Simulation summary

r2SCAN+U run on ZnMnIrO₆ (P-31c, No. 163) finished: elastic constant C11 = 323 GPa, elastic constant C12 = 129 GPa, elastic constant C13 = 96.6 GPa, elastic constant C33 = 178 GPa, elastic constant C44 = 53.5 GPa, elastic constant C15 = -18.0 GPa
r2SCAN run on MnRuPtAl (F-43m) finished: largest local spin moment inside an integration sphere = 3.81 μB
HSE06 run on KTbP2O7·2H2O (P21/c) (remark: 4f levels left out) finished: calculated smallest direct band-gap energy E_g,dir = 6.88 eV
r2SCAN run on Sc₂Mg (I4/mmm, No. 139) finished: g(E_F) = 0.54 per eV per atom